{"compound": "indium gallium nitride InGaN₂", "space_group": "P3m1, trigonal", "system": "neutral gallium vacancy (VGa) (site 2 of 2), 32 atoms per supercell, pure elements as reference", "method": "DFT (PBEsol)", "formation energy E_f [eV]": 6.73}
{"compound": "1T-TiSe2", "space_group": "P-3m1", "system": "neutral Ti vacancy, 27-atom cell, Ti-rich", "method": "SevenNet-l3i5 (machine-learned potential)", "remark": "doubtful: it includes the strain energy of another functional's geometry", "formation energy E_f [eV]": 5.01}
{"compound": "Cd2Zn2S3Se", "space_group": "P3m1", "system": "neutral Cd-on-Zn antisite (site 3 of 4), 48-atom cell, from the pure elements", "method": "SevenNet-0 (machine-learned potential)", "formation energy E_f [eV]": 0.20}
{"compound": "Zn₃Be₂S₄Se", "space_group": "R3m, rhombohedral", "system": "neutral selenium antisite on the sulfur site (SeS) (site 2 of 4), 40 atoms per supercell, pure elements as reference", "method": "DFT (PBEsol)", "formation energy E_f [eV]": 0.61}
{"compound": "ZrHfSi₂O₈", "space_group": "I4̄m2, tetragonal", "system": "neutral zirconium antisite on the silicon site (ZrSi) (site 2 of 2), 36 atoms per supercell, pure elements as reference", "method": "DFT (PBE)", "remark": "doubtful: it includes the strain energy of another functional's geometry", "formation energy E_f [eV]": 1.93}
{"compound": "scandium indium aluminum nitride ScInAlN₃", "space_group": "P3m1, trigonal", "system": "neutral scandium vacancy (VSc), 24 atoms per supercell, pure elements as reference", "method": "DFT (PBEsol)", "formation energy E_f [eV]": 8.91}
{"compound": "Ge₃Si₃N₈", "space_group": "Pm, monoclinic", "system": "neutral silicon vacancy (VSi) (site 1 of 3), 28 atoms per supercell, pure elements as reference", "method": "PBE+D3(BJ)", "remark": "doubtful: it includes the strain energy of another functional's geometry", "formation energy E_f [eV]": 11.44}
{"compound": "barium magnesium niobium oxide Ba₃MgNb₂O₉", "space_group": "P3̄m1, trigonal", "system": "neutral oxygen vacancy (VO) (next to 2 Nb), 30 atoms per supercell, pure elements as reference", "method": "SevenNet-l3i5 (machine-learned potential)", "formation energy E_f [eV]": 5.35}
{"compound": "intermetallic MoAl₅", "space_group": "P6₃22, hexagonal", "system": "neutral interstitial hydrogen (Hᵢ), 36-atom simulation cell, Al-rich chemical potentials", "method": "PET-OMAD-S (machine-learned potential)", "formation energy E_f [eV]": 0.49}
{"compound": "AlInPSb", "space_group": "P3m1, trigonal", "system": "neutral antimony vacancy (VSb), 36 atoms per supercell, pure elements as reference", "method": "PW91", "remark": "doubtful: it includes the strain energy of another functional's geometry", "formation energy E_f [eV]": 2.78}
{"compound": "GeSi₂N₄", "space_group": "I4̄2d, tetragonal", "system": "neutral silicon antisite on the germanium site (SiGe), 28 atoms per supercell, pure elements as reference", "method": "DFT (PBEsol)", "remark": "doubtful: it includes the strain energy of another functional's geometry", "formation energy E_f [eV]": -2.34}
{"compound": "intermetallic Mn₂Pt₃Ni₃", "space_group": "P4mm, tetragonal", "system": "neutral nickel antisite on the platinum site (NiPt) (next to 4 Mn, 4 Ni and 4 Pt), 32 atoms per supercell, pure elements as reference", "method": "DFT (r2SCAN)", "remark": "doubtful: it includes the strain energy of another functional's geometry", "formation energy E_f [eV]": 0.36}
{"compound": "lutetium cadmium selenide Lu₂CdSe₄", "space_group": "Fd3̄m, cubic", "system": "neutral cadmium antisite on the lutetium site (CdLu), 28 atoms per supercell, pure elements as reference", "method": "MACE-MPA-0 (machine-learned potential)", "formation energy E_f [eV]": 3.92}
{"compound": "Zr2Sn2S7Se", "space_group": "Cm", "system": "neutral Se interstitial, 24-atom cell, from the pure elements", "method": "DFT-LDA", "remark": "doubtful: it includes the strain energy of another functional's geometry", "formation energy E_f [eV]": 0.19}
{"compound": "hafnium zirconium oxide Hf₃ZrO₈", "space_group": "I4̄2m, tetragonal", "system": "neutral hafnium interstitial (Hfᵢ), 24 atoms per supercell, pure elements as reference", "method": "SCAN", "remark": "doubtful: it includes the strain energy of another functional's geometry", "formation energy E_f [eV]": 4.05}
{"compound": "scandium zinc indium oxide ScZnInO₄", "space_group": "R3m, rhombohedral", "system": "neutral scandium antisite on the indium site (ScIn), 28 atoms per supercell, pure elements as reference", "method": "DFT (PBE)", "formation energy E_f [eV]": -4.48}
{"compound": "B11 ZrAg", "space_group": "P4/nmm", "system": "neutral Zr vacancy, 32-atom cell, Zr-rich", "method": "PET-OMAD-S (machine-learned potential)", "formation energy E_f [eV]": 2.86}
{"compound": "YInO3", "space_group": "R32", "system": "neutral O vacancy (site 2 of 2), 30-atom cell, from the pure elements", "method": "DFT (r2SCAN)", "formation energy E_f [eV]": 4.77}
{"compound": "CdMgSSe", "space_group": "P3m1, trigonal", "system": "neutral selenium antisite on the sulfur site (SeS), 36 atoms per supercell, pure elements as reference", "method": "DFT (PBE)", "formation energy E_f [eV]": 0.22}
{"compound": "Ti3AlN4", "space_group": "P-43m", "system": "neutral Al vacancy, 32-atom cell, from the pure elements", "method": "DFT (PBEsol)", "formation energy E_f [eV]": 2.13}
{"compound": "strontium magnesium rhenium oxide Sr₂MgReO₆", "space_group": "Fm3̄m, cubic", "system": "neutral magnesium vacancy (VMg), 40 atoms per supercell, pure elements as reference", "method": "DFT (PBEsol)", "remark": "doubtful: it includes the strain energy of another functional's geometry", "formation energy E_f [eV]": 4.40}
{"compound": "LiPt3CdZn3", "space_group": "P-4m2", "system": "neutral Zn vacancy (next to 4 Cd, 4 Pt and 4 Zn), 32-atom cell, from the pure elements", "method": "DFT (PBEsol)", "formation energy E_f [eV]": 0.70}
{"compound": "B20 CoSi", "system": "neutral silicon vacancy (VSi), 32-atom simulation cell, Si-rich chemical potentials", "method": "DFT (PBEsol)", "formation energy E_f [eV]": 2.99}
{"compound": "ZrTiBr3Cl3", "space_group": "P31m", "system": "neutral Ti interstitial, 24-atom cell, from the pure elements", "method": "SevenNet-l3i5 (machine-learned potential)", "remark": "doubtful: it includes the strain energy of another functional's geometry", "formation energy E_f [eV]": 0.76}
{"compound": "L10 PdMn", "space_group": "P4/mmm, tetragonal", "system": "neutral manganese vacancy (VMn), 32-atom simulation cell, Pd-rich chemical potentials", "method": "DFT (PBE)", "formation energy E_f [eV]": 1.02}
{"compound": "HfSnS2Se2", "system": "neutral Hf vacancy in a sheet, 36-atom cell, from the pure elements", "method": "DFT (PBE)", "remark": "doubtful: it includes the strain energy of another functional's geometry", "formation energy E_f [eV]": 5.90}
{"compound": "Hf2ZrTiO8", "space_group": "I-42m", "system": "neutral Zr-on-Hf antisite, 24-atom cell, from the pure elements", "method": "PW91", "remark": "doubtful: it includes the strain energy of another functional's geometry", "formation energy E_f [eV]": -0.02}
{"compound": "mercury zinc tin phosphide HgZn₂Sn₃P₆", "space_group": "P4̄m2, tetragonal", "system": "neutral tin vacancy (VSn) (site 2 of 2), 24 atoms per supercell, pure elements as reference", "method": "DFT (PBEsol)", "remark": "doubtful: it includes the strain energy of another functional's geometry", "formation energy E_f [eV]": 4.42}
{"compound": "MgLaAuAl", "space_group": "F-43m", "system": "neutral La-on-Al antisite, 32-atom cell, from the pure elements", "method": "DFT (PBE)", "formation energy E_f [eV]": 1.09}
{"compound": "2H-WSe2", "space_group": "P63/mmc", "system": "neutral Li interstitial, 24-atom cell, Se-rich", "method": "DFT (PBE)", "remark": "doubtful: it includes the strain energy of another functional's geometry", "formation energy E_f [eV]": 0.15}
{"compound": "rhombohedral GeTe", "system": "neutral germanium vacancy (VGe), 32-atom simulation cell, Te-rich chemical potentials", "method": "DFT (PBE)", "formation energy E_f [eV]": 0.56}
{"compound": "GeSi₉", "space_group": "R3m, rhombohedral", "system": "neutral silicon vacancy (VSi) (site 8 of 9), 40-atom simulation cell, Ge-rich chemical potentials", "method": "DFT (PBE)", "remark": "doubtful: it includes the strain energy of another functional's geometry", "formation energy E_f [eV]": 3.13}